VWIr4 (P2/c), 2 + 2 superlattice; DFT-r2SCAN; V/N 14.3 Å3/atom